Relaxed structures from a DFT study of these cases:
- an O vacancy with added H near the interface of amorphous La2O3 on amorphous SiO2
- an O vacancy near the interface of amorphous La2O3 on amorphous SiO2

They can include metastable forms and reference structures, such as a clean host or a free molecule. Learned potentials proposed many of the starting structures, and made any amorphous part.

A periodic cell (HLa36O123Si35, net moment 1 μB), relaxed in r2SCAN:
195
Lattice="11 0 0 0 11 0 0 0 26.0342" pbc="T T T"
Si 1.352 3.882 0.044
La 4.859 10.421 0.094
O 5.701 8.072 0.245
O 0.936 8.171 0.365
La 1.309 0.872 0.485
O 7.387 10.823 0.578
La 8.698 2.972 0.742
O 9.957 0.4 0.82
O 2.711 3.328 0.814
O 0.098 3.302 0.888
La 10.316 6.4 0.89
O 2.968 10.458 1.115
La 2.811 6.957 1.369
O 6.11 3.193 1.502
O 8.75 4.944 2.154
La 7.247 8.897 2.38
O 5.348 10.489 2.429
O 9.512 8.207 2.535
O 0.908 6.038 2.569
O 8.62 2.021 2.816
La 6.435 5.238 2.763
O 4.077 5.639 2.908
O 1.312 0.998 2.955
La 10.029 0.036 3.309
La 2.672 3.725 3.318
La 6.388 1.423 3.408
O 2.745 8.242 3.363
La 3.078 10.573 3.506
O 6.386 7.426 3.963
O 4.146 2.212 4.09
La 9.593 3.855 4.206
La 0.215 7.545 4.166
O 7.893 10.218 4.232
O 6.993 3.999 4.545
O 0.438 9.833 4.812
O 0.954 3.588 4.885
La 4.035 7.073 4.923
O 10.007 1.601 5.091
O 3.565 4.849 5.591
O 10.024 5.77 5.591
O 6.329 1.328 5.745
La 1.154 1.436 5.845
O 1.832 7.292 6.014
La 7.44 8.549 5.969
O 3.005 10.715 6.029
La 5.321 3.396 6.11
La 8.424 1.076 6.657
La 1.428 5.084 6.723
O 5.273 8.169 6.812
La 1.351 9.335 7.033
O 8.713 3.247 7.546
O 10.684 0.119 7.635
O 9.047 7.979 7.608
O 7.361 10.207 7.565
O 1.482 2.783 7.744
La 8.848 5.656 7.674
La 4.9 10.534 7.669
O 6.306 5.075 8.098
O 5.05 2.047 8.248
O 10.914 5.272 8.595
O 2.883 9.612 8.643
O 2.93 5.469 8.816
La 4.863 6.867 8.98
La 9.362 9.786 9.069
La 10.553 2.831 9.204
La 3.202 3.021 9.327
La 6.969 3.079 9.289
O 8.586 1.271 9.6
O 5.282 9.189 9.807
O 8.731 4.36 10.333
La 1.197 6.123 10.395
O 0.151 8.459 10.495
O 1.248 3.713 10.697
O 2.766 1.226 10.823
La 2.878 9.834 10.863
O 6.286 6.614 11.108
O 3.273 7.302 11.178
O 8.576 9.845 11.357
O 4.352 3.834 11.465
O 6.723 2.452 11.666
La 6.407 8.932 11.696
La 8.762 1.111 11.907
La 8.04 5.45 12.115
Si 5.51 3.192 12.429
La 2.054 2.564 12.498
O 4.805 10.523 12.49
O 10.691 6.233 12.629
La 10.343 8.769 12.616
La 4.288 6.098 12.781
O 1.541 9.837 13.044
O 10.998 1.772 13.193
O 6.109 4.463 13.24
O 1.977 5.018 13.262
O 4.662 2.116 13.357
O 8.243 7.639 13.384
H 8.874 3.357 13.467
Si 4.733 0.517 13.733
Si 0.594 5.624 13.829
O 5.721 7.691 13.878
O 9.545 10.788 13.897
O 3.294 0.325 14.487
Si 10.568 0.878 14.478
Si 2.027 10.294 14.502
Si 7.161 7.773 14.595
O 6.043 0.371 14.693
O 10.704 4.532 14.691
Si 9.457 3.511 14.838
O 0.95 6.866 14.887
O 0.832 0.151 15.236
O 2.49 8.962 15.329
O 9.845 2.053 15.421
O 3.518 6.422 15.417
O 7.367 9.185 15.372
O 8.22 4.14 15.667
O 7.435 6.634 15.73
Si 2.216 7.428 15.724
Si 6.68 10.524 15.918
O 5.615 4.821 16.191
Si 7.207 5.19 16.384
Si 4.2 5.473 16.602
O 7.792 0.376 16.732
O 5.44 10.18 16.904
O 3.076 4.357 16.954
O 2.062 7.401 17.34
O 0.953 2.901 17.733
O 4.441 6.454 17.867
O 7.588 5.176 17.971
Si 8.275 1.152 18.055
O 9.885 1.328 18.154
O 7.564 2.604 18.152
Si 2.362 3.558 18.172
Si 3.287 7.468 18.419
Si 5.173 9.885 18.461
O 3.404 2.404 18.6
O 3.881 8.94 18.585
Si 10.745 2.557 18.769
O 9.749 3.838 18.908
Si 8.126 3.944 18.88
O 6.51 9.177 19.084
O 4.84 0.267 19.238
O 7.838 0.382 19.397
O 1.946 4.538 19.403
Si 3.76 1.336 19.761
O 2.792 6.953 19.841
Si 7.582 9.941 20.041
O 2.425 0.555 20.236
O 0.368 2.191 20.228
O 9.022 9.224 20.264
O 7.59 4.04 20.397
Si 2.479 5.543 20.551
O 4.386 2.199 20.984
Si 1.104 1.008 21.073
O 3.833 4.854 21.1
O 0.299 8.203 21.236
O 0.046 10.802 21.152
Si 10.242 9.421 21.34
O 6.798 10.158 21.427
O 1.459 5.928 21.759
Si 4.38 3.551 21.868
Si 7.437 3.793 21.982
Si 1.308 7.479 22.283
O 2.834 8.087 22.265
O 7.987 2.327 22.449
O 5.864 3.866 22.38
O 1.641 1.518 22.512
O 8.165 4.974 22.787
O 9.537 9.447 22.784
Si 6.28 10.079 22.921
O 4.729 9.672 23.118
O 3.48 3.325 23.195
Si 3.847 8.35 23.478
O 6.36 0.535 23.62
O 7.154 9 23.743
Si 2.447 2.166 23.768
O 4.875 7.159 23.819
O 0.801 7.762 23.788
Si 7.556 1.633 23.867
Si 8.741 8.694 23.947
O 9.001 7.119 23.968
Si 8.327 5.659 24.243
O 8.795 0.833 24.562
O 1.337 2.95 24.673
O 3.364 1.307 24.784
O 0.946 10.328 24.769
O 7.007 2.727 24.882
O 3.027 8.652 24.858
O 6.886 5.953 24.962
Si 1.32 8.814 24.985
O 9.234 4.878 25.274
Si 5.532 6.797 25.289
O 9.15 9.282 25.395
La 4.866 3.44 25.696
O 1.383 5.455 25.878
Si 8.823 10.819 25.883
O 4.582 5.724 26.029

A periodic cell (HLa36O123Si35, charge -1), relaxed in r2SCAN:
195
Lattice="11 0 0 0 11 0 0 0 26.0342" pbc="T T T"
Si 1.304 3.891 0.145
O 5.6 8.08 0.197
La 4.713 10.439 0.164
O 0.836 8.165 0.361
La 1.186 0.858 0.476
O 7.249 10.91 0.602
La 8.573 3.023 0.728
O 9.831 0.414 0.882
O 2.683 3.407 0.92
La 10.232 6.412 0.93
O 0.025 3.309 0.954
O 2.784 10.368 1.129
La 2.714 6.933 1.32
O 6.202 3.297 1.423
O 8.676 4.993 2.147
La 7.262 8.822 2.237
O 5.165 10.569 2.47
O 0.797 5.961 2.637
O 9.469 8.167 2.578
O 1.243 1.039 2.891
O 8.584 2.128 2.869
O 4.117 5.785 2.853
La 6.512 5.063 3.123
O 2.556 8.199 3.336
La 10.011 0.179 3.417
La 6.445 1.35 3.441
La 2.941 3.877 3.412
La 2.81 10.47 3.516
O 6.419 7.454 3.883
O 5.027 3.183 4.001
La 9.975 3.95 3.987
O 7.828 10.305 3.965
La 0.258 7.624 4.241
O 0.596 9.945 4.771
O 1.274 3.549 4.944
La 4.072 7.233 4.855
O 7.676 4.506 5.107
O 9.966 1.806 5.204
O 10.47 5.685 5.495
O 3.741 5.099 5.68
O 6.339 1.451 5.824
La 7.431 8.79 5.789
O 3.069 0.049 6.014
La 1.107 1.482 6.049
O 1.921 7.445 6.129
La 5.632 3.747 6.317
O 5.221 8.613 6.497
La 1.568 5.139 6.797
La 8.48 1.444 6.965
O 9.189 8.069 7.062
La 8.842 5.721 7.156
La 1.477 9.404 7.242
O 7.444 10.463 7.395
La 5.02 10.985 7.374
O 10.783 0.019 7.534
O 1.438 2.891 7.88
O 6.373 5.535 7.902
O 8.473 3.519 8.053
O 5.166 2.48 8.32
O 10.785 5.355 8.583
O 3.387 9.622 8.639
La 4.927 7.329 8.663
O 2.95 5.557 8.903
La 9.096 9.664 8.963
O 6.756 8.546 9.362
La 3.167 3.024 9.491
La 10.489 3.08 9.452
O 9.001 1.075 9.599
La 6.85 3.986 9.732
La 1.219 6.235 10.296
O 0.561 8.601 10.275
O 2.595 1.176 10.84
O 1.258 3.804 10.843
La 2.817 9.851 10.908
O 8.836 3.783 10.999
O 4.286 7.793 10.953
O 6.71 5.977 11.261
O 8.652 9.761 11.286
O 6.47 2.267 11.515
O 4.258 3.754 11.645
La 6.561 8.617 11.579
La 8.567 1.152 11.836
O 4.972 10.455 12.236
Si 5.455 3.013 12.52
La 10.325 8.73 12.546
La 4.542 6.056 12.604
O 10.632 6.212 12.604
O 2.201 6.265 12.574
La 1.938 2.532 12.708
La 8.347 5.182 12.78
O 10.9 1.407 12.899
O 1.526 9.584 13.014
O 4.654 1.906 13.424
H 8.903 3.058 13.429
O 6.112 4.212 13.37
O 8.265 7.684 13.427
Si 0.946 5.789 13.503
Si 4.794 0.279 13.594
O 1.063 4.272 13.94
O 5.755 7.629 13.896
O 9.549 10.489 13.889
O 3.34 0.038 14.283
Si 10.514 0.69 14.334
Si 2.02 10.124 14.44
Si 7.178 7.692 14.637
O 6.015 10.939 14.607
Si 8.259 2.392 14.742
O 0.918 6.804 14.845
O 0.887 0.12 15.07
O 9.762 1.794 15.274
O 3.471 6.301 15.406
O 2.455 8.872 15.383
O 7.479 6.355 15.526
O 8.094 3.885 15.55
Si 2.176 7.32 15.703
O 7.334 8.936 15.665
Si 6.62 10.343 15.971
O 5.543 4.709 16.206
Si 7.161 4.971 16.284
Si 4.142 5.379 16.605
O 7.698 0.25 16.789
O 5.338 10.148 16.95
O 3.029 4.27 17.01
O 2.009 7.282 17.329
O 0.918 2.767 17.769
O 7.587 5.069 17.866
O 4.395 6.378 17.864
Si 8.205 1.059 18.081
O 9.817 1.226 18.183
O 7.511 2.52 18.166
Si 2.297 3.478 18.209
Si 3.225 7.375 18.407
Si 5.08 9.814 18.494
O 3.801 8.854 18.607
O 3.346 2.345 18.689
Si 10.688 2.458 18.779
Si 8.095 3.882 18.837
O 9.712 3.751 18.905
O 6.431 9.115 19.109
O 4.742 0.174 19.311
O 7.751 0.335 19.445
O 1.837 4.467 19.426
Si 3.687 1.263 19.835
O 2.733 6.873 19.84
Si 7.487 9.89 20.069
O 2.349 0.5 20.332
O 0.282 2.121 20.265
O 8.934 9.195 20.319
O 7.563 4.056 20.359
Si 2.389 5.478 20.558
Si 1.026 0.979 21.149
O 4.333 2.111 21.061
O 3.723 4.763 21.121
O 0.176 8.166 21.267
O 10.972 10.769 21.264
Si 10.141 9.399 21.403
O 6.689 10.1 21.445
O 1.392 5.908 21.775
Si 4.33 3.494 21.894
Si 7.399 3.818 21.943
O 2.72 8.131 22.244
O 5.823 3.864 22.329
Si 1.222 7.459 22.285
O 7.971 2.362 22.431
O 1.568 1.54 22.578
O 8.091 5.013 22.77
O 9.425 9.433 22.845
Si 6.16 10.129 22.933
O 4.597 9.762 23.12
O 3.477 3.28 23.261
Si 3.744 8.412 23.446
O 6.284 0.609 23.564
O 4.817 7.248 23.733
Si 7.492 1.679 23.839
Si 2.404 2.161 23.834
O 0.718 7.724 23.796
O 7.019 9.078 23.808
Si 8.594 8.73 24.011
O 8.828 7.155 24.051
Si 8.193 5.666 24.251
O 8.701 0.868 24.589
O 6.941 2.79 24.829
O 1.319 2.96 24.763
O 2.925 8.659 24.84
O 0.814 10.307 24.759
O 3.281 1.272 24.86
O 6.714 5.9 24.924
Si 1.218 8.8 24.977
Si 5.398 6.826 25.219
O 9.115 4.903 25.283
O 8.991 9.318 25.468
La 4.852 3.533 25.73
O 1.282 5.458 25.926
O 4.352 5.788 25.863
Si 8.694 10.874 25.926

A periodic cell (HLa36O123Si35, charge -1), relaxed in r2SCAN:
195
Lattice="11 0 0 0 11 0 0 0 26.0342" pbc="T T T"
Si 1.353 3.883 0.059
La 4.859 10.422 0.122
O 5.696 8.072 0.23
O 0.948 8.172 0.374
La 1.318 0.876 0.499
O 7.39 10.83 0.569
O 9.966 0.388 0.82
La 8.697 2.978 0.75
O 2.712 3.32 0.823
O 0.097 3.302 0.895
La 10.323 6.403 0.928
O 2.966 10.453 1.123
La 2.818 6.94 1.398
O 6.131 3.186 1.506
O 8.758 4.934 2.159
La 7.256 8.872 2.353
O 5.359 10.47 2.433
O 9.518 8.178 2.541
O 0.903 6.042 2.599
O 8.652 2.011 2.806
La 6.463 5.213 2.821
O 1.332 1.016 2.937
O 4.096 5.612 2.902
La 10.061 0.036 3.32
La 2.713 3.688 3.35
La 6.441 1.378 3.447
O 2.791 8.224 3.366
La 3.058 10.547 3.54
O 6.422 7.418 3.947
O 4.217 2.201 4.119
La 9.647 3.82 4.208
La 0.2 7.529 4.226
O 7.901 10.214 4.176
O 7.043 3.997 4.588
O 0.511 9.84 4.763
O 1.003 3.543 4.903
La 4.06 7.066 4.946
O 10.007 1.585 5.113
O 3.607 4.827 5.593
O 10.105 5.7 5.576
O 6.45 1.33 5.77
La 1.18 1.39 5.911
La 7.501 8.602 5.933
O 1.86 7.26 6.014
O 3.01 10.713 6.022
La 5.349 3.349 6.132
La 1.473 5.048 6.735
La 8.523 1.068 6.768
O 5.311 8.161 6.777
La 1.246 9.278 7.071
O 9.461 8.129 7.189
O 10.75 0.149 7.597
La 8.923 5.793 7.634
O 7.416 10.162 7.606
O 8.772 3.288 7.657
La 4.869 10.451 7.679
O 1.519 2.787 7.771
O 6.324 5.007 8.133
O 5.066 2.024 8.264
O 10.874 5.227 8.598
O 2.85 9.602 8.597
O 2.92 5.425 8.825
La 4.904 6.82 8.999
La 9.347 9.639 9.109
La 10.588 2.858 9.255
La 7.002 3.085 9.262
La 3.213 2.984 9.367
O 8.816 1.181 9.643
O 5.226 9.124 9.768
La 1.184 6.132 10.41
O 0.337 8.82 10.444
O 1.233 3.757 10.748
O 8.77 3.834 10.716
O 2.579 1.224 10.843
La 2.763 9.763 10.844
O 6.026 6.516 11.177
O 3.152 7.275 11.216
O 8.537 9.979 11.379
O 6.434 2.189 11.515
O 4.21 3.79 11.53
La 6.435 8.864 11.609
La 8.585 1.224 11.897
La 8.108 5.578 11.971
Si 5.436 3.111 12.384
O 4.811 10.497 12.438
La 10.264 8.799 12.542
La 2.053 2.591 12.556
O 10.752 6.293 12.62
La 4.306 6.071 12.776
O 10.894 1.732 12.975
O 6.179 4.347 13.102
O 1.51 9.782 13.055
O 1.965 4.993 13.347
O 4.606 2.084 13.393
H 8.787 3.437 13.443
O 8.252 7.643 13.426
Si 4.728 0.467 13.693
Si 0.587 5.653 13.849
O 5.723 7.696 13.892
O 9.479 10.808 13.877
Si 10.528 0.912 14.347
O 3.32 0.24 14.487
Si 1.996 10.292 14.486
O 6.067 0.344 14.634
Si 7.156 7.777 14.613
O 10.631 4.588 14.67
Si 9.395 3.559 14.793
O 0.918 6.859 14.949
O 0.835 0.275 15.112
O 9.863 2.099 15.307
O 3.499 6.479 15.443
O 2.376 9.001 15.414
O 7.364 9.174 15.426
O 8.186 4.119 15.712
O 7.428 6.641 15.759
Si 2.174 7.449 15.765
Si 6.683 10.539 15.896
O 5.589 4.843 16.167
Si 7.183 5.197 16.391
Si 4.185 5.508 16.599
O 7.786 0.418 16.701
O 5.438 10.243 16.897
O 3.065 4.389 16.958
O 2.05 7.395 17.389
O 0.945 2.943 17.741
O 4.447 6.465 17.881
Si 8.27 1.171 18.032
O 7.539 5.182 17.987
O 9.879 1.368 18.117
O 7.541 2.61 18.17
Si 2.358 3.593 18.177
Si 3.297 7.482 18.434
Si 5.17 9.916 18.445
O 3.395 2.433 18.605
O 3.885 8.961 18.568
Si 10.73 2.587 18.761
O 9.726 3.861 18.912
Si 8.099 3.956 18.886
O 6.504 9.199 19.071
O 4.83 0.287 19.241
O 7.86 0.382 19.372
O 1.952 4.571 19.413
Si 3.752 1.359 19.761
O 2.831 6.979 19.87
Si 7.583 9.951 20.028
O 2.412 0.582 20.23
O 0.344 2.206 20.222
O 9.019 9.226 20.262
O 7.574 4.048 20.407
Si 2.496 5.566 20.565
O 4.381 2.212 20.988
Si 1.09 1.03 21.07
O 3.843 4.866 21.113
O 0.04 10.815 21.142
O 0.295 8.215 21.241
Si 10.238 9.433 21.339
O 6.801 10.179 21.414
O 1.468 5.947 21.767
Si 4.38 3.559 21.881
Si 7.436 3.796 21.992
Si 1.307 7.497 22.292
O 2.825 8.119 22.265
O 7.994 2.33 22.449
O 5.864 3.864 22.396
O 1.628 1.539 22.509
O 8.17 4.975 22.79
O 9.537 9.466 22.783
Si 6.28 10.094 22.911
O 4.729 9.69 23.097
O 3.47 3.335 23.199
Si 3.848 8.373 23.474
O 6.365 0.547 23.612
O 7.153 9.011 23.727
Si 2.439 2.175 23.773
O 4.876 7.178 23.799
O 0.802 7.769 23.796
Si 7.562 1.639 23.87
O 8.997 7.129 23.939
Si 8.739 8.703 23.94
Si 8.329 5.672 24.244
O 8.802 0.837 24.56
O 1.333 2.959 24.679
O 3.358 1.309 24.778
O 0.944 10.33 24.772
O 7.012 2.736 24.879
O 6.883 5.967 24.946
O 3.034 8.669 24.855
Si 1.326 8.819 24.997
O 9.233 4.899 25.28
Si 5.522 6.801 25.272
O 9.143 9.282 25.391
La 4.872 3.44 25.727
O 1.387 5.455 25.896
Si 8.828 10.822 25.883
O 4.565 5.726 25.992

A periodic cell (HLa36O123Si35, net moment 1 μB), relaxed in r2SCAN:
195
Lattice="11 0 0 0 11 0 0 0 26.0342" pbc="T T T"
Si 1.29 3.894 0.146
La 4.699 10.448 0.143
O 5.594 8.094 0.184
O 0.826 8.166 0.356
La 1.174 0.862 0.476
O 7.243 10.919 0.602
La 8.567 3.025 0.729
O 9.826 0.405 0.894
O 2.677 3.427 0.918
La 10.213 6.428 0.927
O 0.02 3.3 0.961
O 2.775 10.377 1.127
La 2.697 6.919 1.306
O 6.194 3.298 1.431
O 8.67 4.998 2.158
La 7.244 8.833 2.208
O 5.162 10.565 2.462
O 0.763 5.953 2.642
O 9.457 8.193 2.594
O 4.106 5.772 2.849
O 1.244 1.049 2.909
O 8.581 2.133 2.877
La 6.51 5.061 3.127
O 2.537 8.189 3.322
La 10.001 0.168 3.409
La 6.438 1.35 3.422
La 2.947 3.857 3.397
La 2.811 10.462 3.496
O 6.402 7.458 3.861
O 5.029 3.181 4.014
La 9.999 3.955 3.963
O 7.812 10.316 3.957
La 0.247 7.623 4.237
La 4.06 7.224 4.829
O 0.603 9.945 4.769
O 1.282 3.547 4.938
O 7.652 4.527 5.147
O 9.963 1.81 5.21
O 10.466 5.67 5.503
O 3.748 5.103 5.695
La 7.412 8.775 5.739
O 6.336 1.451 5.831
O 3.079 0.039 6.019
La 1.105 1.474 6.011
O 1.925 7.437 6.13
La 5.621 3.747 6.323
O 5.21 8.594 6.492
La 1.568 5.139 6.787
La 8.458 1.455 6.937
O 9.146 8.043 7.04
La 8.828 5.708 7.146
La 1.527 9.42 7.208
O 7.463 10.445 7.373
La 5.044 10.962 7.366
O 10.791 10.96 7.524
O 1.422 2.872 7.866
O 6.356 5.511 7.97
O 8.467 3.523 8.088
O 5.193 2.471 8.354
O 10.808 5.391 8.619
La 4.883 7.305 8.639
O 3.415 9.66 8.669
O 2.965 5.523 8.887
La 9.114 9.634 8.879
La 10.488 3.101 9.401
O 6.669 8.541 9.363
O 9.032 1.054 9.546
La 3.17 2.993 9.458
La 6.831 3.975 9.761
La 1.288 6.238 10.314
O 0.64 8.621 10.333
O 1.237 3.826 10.777
O 2.563 1.256 10.94
La 2.832 9.917 10.915
O 4.202 7.677 11.013
O 8.85 3.698 11.077
O 8.654 9.726 11.226
O 6.817 5.979 11.328
O 4.393 3.77 11.533
O 6.497 2.141 11.552
La 6.567 8.566 11.561
La 8.595 1.078 11.722
O 4.977 10.424 12.295
Si 5.48 2.97 12.485
O 10.746 6.409 12.465
La 10.36 8.79 12.498
La 4.583 6.008 12.648
La 1.86 2.77 12.674
La 8.464 5.164 12.773
O 2.229 5.598 12.765
O 10.93 1.461 12.885
O 1.599 9.563 13.017
O 4.586 1.923 13.386
O 6.189 4.126 13.361
O 8.334 7.673 13.44
H 8.51 2.813 13.504
Si 0.784 5.681 13.521
Si 4.799 0.306 13.618
O 9.483 10.613 13.837
O 0.231 4.233 13.853
O 5.808 7.609 13.902
Si 10.554 0.715 14.287
O 3.417 10.974 14.406
Si 2.061 10.1 14.455
O 6.11 0.149 14.6
Si 7.232 7.728 14.632
O 0.94 6.693 14.845
O 0.888 0.092 15.03
Si 8.428 2.515 14.979
O 9.86 1.824 15.314
O 3.509 6.286 15.402
O 2.4 8.819 15.397
O 8.187 3.999 15.618
O 7.533 6.45 15.612
O 7.363 9.033 15.585
Si 2.177 7.258 15.706
Si 6.66 10.429 15.942
O 5.608 4.739 16.204
Si 7.201 5.075 16.359
Si 4.182 5.373 16.606
O 7.748 0.321 16.774
O 5.377 10.213 16.907
O 3.077 4.241 16.975
O 2.026 7.208 17.332
O 0.928 2.802 17.77
O 7.614 5.124 17.931
O 4.427 6.359 17.87
Si 8.224 1.093 18.109
O 9.834 1.26 18.215
O 7.549 2.568 18.154
Si 2.321 3.498 18.202
Si 3.256 7.367 18.393
Si 5.09 9.838 18.443
O 3.82 8.86 18.499
O 3.348 2.358 18.702
Si 10.716 2.492 18.805
O 9.737 3.784 18.933
Si 8.122 3.912 18.879
O 6.439 9.141 19.064
O 4.732 0.178 19.281
O 7.728 0.364 19.446
O 1.873 4.529 19.382
Si 3.689 1.264 19.838
O 2.803 6.908 19.852
Si 7.472 9.906 20.059
O 2.354 0.498 20.336
O 0.322 2.155 20.279
O 8.924 9.227 20.31
O 7.565 4.053 20.384
Si 2.418 5.508 20.55
O 4.345 2.105 21.064
O 3.726 4.756 21.121
Si 1.036 0.986 21.158
O 0.172 8.19 21.254
O 10.959 10.795 21.252
Si 10.134 9.42 21.396
O 6.652 10.094 21.425
O 1.401 5.937 21.748
Si 4.331 3.49 21.899
Si 7.399 3.817 21.969
O 2.712 8.162 22.239
O 5.822 3.862 22.345
Si 1.217 7.482 22.273
O 7.978 2.362 22.442
O 1.575 1.53 22.59
O 8.095 5.015 22.783
O 9.422 9.444 22.84
Si 6.156 10.126 22.927
O 4.592 9.775 23.139
O 3.474 3.28 23.263
Si 3.734 8.423 23.447
O 6.297 0.601 23.562
O 4.803 7.252 23.725
Si 7.496 1.676 23.847
Si 2.403 2.163 23.843
O 0.71 7.736 23.785
O 7.018 9.066 23.786
Si 8.593 8.732 24.004
O 8.837 7.158 24.054
Si 8.191 5.675 24.259
O 8.71 0.877 24.601
O 6.936 2.787 24.834
O 1.314 2.96 24.767
O 2.916 8.663 24.843
O 0.805 10.313 24.764
O 3.283 1.28 24.873
O 6.708 5.913 24.919
Si 1.209 8.805 24.974
Si 5.39 6.837 25.21
O 9.102 4.911 25.3
O 8.977 9.32 25.466
La 4.85 3.544 25.726
O 1.255 5.461 25.927
O 4.348 5.798 25.859
Si 8.691 10.877 25.928

A periodic cell (HLa36O123Si35, charge -1), relaxed in r2SCAN:
195
Lattice="11 0 0 0 11 0 0 0 26.0342" pbc="T T T"
La 4.784 10.405 0.108
Si 1.305 3.875 0.193
O 5.64 8.037 0.226
La 1.196 0.836 0.436
O 0.883 8.156 0.41
O 7.282 10.875 0.599
La 8.593 2.985 0.745
O 9.852 0.398 0.876
La 10.225 6.43 0.948
O 0.046 3.268 1.013
O 2.703 3.424 0.954
O 2.872 10.428 1.06
O 6.208 3.259 1.409
La 2.725 6.828 1.358
O 8.723 4.959 2.141
La 7.231 8.826 2.297
O 5.242 10.468 2.433
O 9.494 8.202 2.633
O 0.762 5.928 2.653
O 1.198 0.92 2.805
O 8.594 2.075 2.89
O 4.127 5.735 2.908
La 6.58 5.07 3.121
O 2.564 8.14 3.349
La 10.043 0.112 3.417
La 6.457 1.308 3.442
La 2.861 10.44 3.434
La 3.069 3.765 3.467
La 10.095 3.886 3.938
O 6.422 7.446 3.947
O 5.211 3.25 3.998
O 7.822 10.272 4.07
La 0.301 7.592 4.251
La 4.062 7.199 4.903
O 0.668 9.956 4.901
O 1.368 3.44 4.951
O 7.765 4.561 5.106
O 10.1 1.75 5.163
O 3.468 0.568 5.468
O 10.561 5.607 5.473
O 3.791 5.038 5.714
O 6.45 1.502 5.798
La 7.467 8.725 5.853
La 1.226 1.331 6.077
O 1.921 7.348 6.148
La 5.727 3.739 6.283
O 5.22 8.564 6.588
La 1.617 5.029 6.768
La 8.552 1.375 6.869
La 8.925 5.677 7.099
O 9.413 8.116 7.053
La 4.952 0.06 7.169
La 1.007 9.135 7.389
O 7.413 10.432 7.377
O 10.648 0.116 7.615
O 1.503 2.804 7.909
O 6.463 5.557 7.859
O 8.523 3.46 7.965
O 5.184 2.494 8.312
O 3.023 10.069 8.331
O 10.807 5.239 8.511
La 5.065 7.234 8.685
O 3.001 5.534 9.021
La 8.995 9.692 9.04
La 10.482 2.921 9.42
O 6.938 8.45 9.383
La 3.188 3.012 9.515
La 6.885 3.901 9.611
O 8.777 1.062 9.703
O 0.705 8.571 9.757
La 1.112 6.148 10.226
La 2.65 9.872 10.619
O 1.186 3.743 10.808
O 2.626 1.172 10.889
O 8.867 3.822 10.914
O 4.327 8.079 10.87
O 6.494 5.93 11.134
O 8.757 9.676 11.434
O 6.427 2.631 11.615
La 6.609 8.579 11.602
O 4.02 3.791 11.813
La 8.294 1.091 11.883
O 5.941 10.844 12.254
La 4.402 6.154 12.519
O 2.083 6.496 12.472
Si 5.316 3.197 12.632
O 10.555 6.156 12.601
La 1.871 2.5 12.692
La 8.189 5.078 12.66
O 10.678 1.373 12.788
O 1.456 9.597 12.8
La 10.247 8.653 12.858
Si 0.93 5.858 13.448
Si 5.125 0.367 13.527
O 4.702 1.949 13.512
O 5.884 4.431 13.493
O 8.177 7.582 13.489
O 3.675 10.646 13.69
O 1.305 4.381 13.879
O 5.669 7.618 13.892
Si 2.186 10.156 14.109
Si 10.658 0.735 14.299
O 9.852 10.36 14.313
H 9.716 4.23 14.443
Si 8.872 2.94 14.627
O 1.299 0.448 14.656
Si 7.066 7.591 14.684
O 6.105 0.156 14.807
O 0.856 6.907 14.78
O 2.417 8.974 15.204
O 10.005 1.88 15.288
O 3.383 6.367 15.385
O 7.364 6.231 15.55
Si 2.128 7.442 15.63
O 7.232 8.879 15.671
O 7.836 3.602 15.789
Si 6.617 10.316 16.073
O 5.386 4.679 16.282
Si 7.011 4.865 16.35
Si 4.015 5.435 16.602
O 7.721 0.183 16.884
O 2.87 4.374 17.043
O 5.307 10.112 17.012
O 1.956 7.498 17.253
O 0.842 2.81 17.82
O 4.287 6.468 17.832
O 7.442 5.024 17.93
Si 8.181 1.035 18.165
O 9.784 1.251 18.206
Si 2.246 3.483 18.229
O 7.426 2.458 18.306
Si 3.126 7.46 18.388
O 3.319 2.322 18.586
Si 5.053 9.825 18.57
O 3.751 8.898 18.718
Si 10.62 2.488 18.832
Si 7.994 3.857 18.902
O 9.618 3.763 18.951
O 6.409 9.108 19.153
O 4.742 0.21 19.358
O 7.79 0.286 19.533
O 1.862 4.373 19.541
Si 3.665 1.32 19.808
O 2.551 6.875 19.759
Si 7.501 9.834 20.115
O 2.325 0.573 20.329
O 0.202 2.13 20.314
O 8.944 9.124 20.348
O 7.473 4.064 20.42
Si 2.388 5.497 20.57
O 4.287 2.242 20.99
O 3.802 4.919 21.115
Si 0.993 0.994 21.166
O 0.203 8.146 21.309
O 10.977 10.745 21.259
Si 10.157 9.369 21.424
O 6.705 10.026 21.492
O 1.401 5.879 21.809
Si 4.3 3.59 21.881
Si 7.358 3.792 21.999
Si 1.238 7.424 22.326
O 2.752 8.068 22.268
O 7.937 2.323 22.434
O 5.787 3.848 22.425
O 1.52 1.543 22.602
O 8.093 4.966 22.814
O 9.438 9.406 22.864
Si 6.178 10.076 22.976
O 3.366 3.378 23.191
O 4.616 9.709 23.164
Si 3.773 8.346 23.475
O 6.288 0.561 23.597
Si 2.384 2.211 23.817
O 4.861 7.196 23.759
O 0.744 7.676 23.839
Si 7.506 1.629 23.852
O 7.043 9.043 23.863
Si 8.623 8.691 24.035
O 8.852 7.115 24.061
Si 8.221 5.627 24.286
O 8.724 0.808 24.572
O 3.329 1.347 24.801
O 6.978 2.742 24.849
O 1.308 2.96 24.799
O 0.859 10.256 24.75
O 2.961 8.592 24.869
O 6.75 5.858 24.974
Si 1.26 8.756 25.011
O 9.155 4.87 25.308
Si 5.431 6.784 25.255
O 9.04 9.274 25.488
La 4.871 3.49 25.714
O 4.377 5.748 25.886
Si 8.726 10.835 25.926
O 1.258 5.44 25.959
